Calculations on WCu₄ [No. 139] with PBEsol yield a resistivity at 300 K of 7.9 μΩ cm.